Computed values

Formula	Symmetry	System	Theory	Remark	Electron effective mass [m_0]
In₂Ga₃BAl₂P₈	Pm	-	DFT-PBEsol	-	0.34
ordered Sn₀.₀₆₂₅Ge₀.₃₁₂₅Si₀.₆₂₅	P1	-	SCAN	doubtful	0.27
KRb₃NiHgO₄	Amm2	-	DFT-PBE	doubtful	8.92
ordered SnSe₀.₅Te₀.₅	C2/m	isolated sheet, N = 2 layers	rev-vdW-DF2	-	0.12
CdZnCl4	C2/m	-	PBEsol+D3(BJ)	-	0.33
ordered W₀.₂₅Mo₀.₇₅S₂	Pmm2	-	PW91	doubtful	0.73
Li₄ZrTiSi₂O₁₀	P4mm	-	revTPSS	-	1.84
TiBr₃Cl	C2	-	r2SCAN+D3(BJ)	doubtful: the result may have an error that comes from the set-up or the analysis	4.47